First-principles data

## ZnO (zinc monoxide) (P63mc, no. 186), intrinsic I1 fault on the (0001) plane, p-type, carrier concentration 10×10²⁰ cm⁻³
PBEsol on r²SCAN geometries results
remark: not checked against measurements
planar fault energy: 26.5 mJ/m²

## amorphous HfO2 with 6.7×10¹⁴ OH/cm², reaction [C2H3O2]* + Ru(EtCp)2 → EtCp* + [C2H3O2]Ru(EtCp)* (Ru(EtCp)2 = bis(ethylcyclopentadienyl)ruthenium) at a full inhibitor layer of acetic acid (bound by AcOH + OH* → C2H3O2* + H2O; 6.7 per nm²), less one molecule per cell,, cell footprint 1.19 nm², gas pressure set to 10 Pa
transition-state theory on rev-vdW-DF2//r²SCAN+rVV10 results
remark: not checked against measurements; from a constrained structure, not a true saddle; one patch of a glass that a learned potential made; with estimated vibrations
log10 of the first-order rate constant for reaction of the adsorbed species, in s⁻¹, at 250 °C: -31.4

## Si(100)-(2×1), with one H on each dimer atom, reaction AcOH → OAc* + H* (by O-H scission, opening one of the surface's Si-Si bonds; AcOH = acetic acid), 1.18 nm² cell, gas at 10 Pa
transition-state theory on optB88-vdW//r²SCAN+rVV10 results
remark: r2SCAN+rVV10 missed its lab check on sticking probabilities; with estimated vibrations
log10 of the net turnover frequency in s⁻¹ at 150 °C, neglecting competing reactions: -12.8
log10 of the net turnover frequency in s⁻¹ at 250 °C, neglecting competing reactions: -10.3
log10 of the net turnover frequency in s⁻¹ at 350 °C, neglecting competing reactions: -8.6
log10 of the net turnover frequency in s⁻¹ at 450 °C, neglecting competing reactions: -7.5

## the Cu adatom on fcc Cu(331), ideal cut
RPBE + transition-state theory with r²SCAN vibrations results
remark: the same calculation in r2SCAN missed its lab check
log10 of the [-110]-direction defect diffusion coefficient in cm²/s at 300 °C: -5.3
log10 of the surface mass-transport diffusivity δD (cm³/s) at 100 °C along [-110]: -18.3
log10 of the surface mass-transport diffusivity δD (cm³/s) at 300 °C along [-110]: -15.5
log10 of the surface mass-transport diffusivity δD (cm³/s) at 400 °C along [-110]: -14.8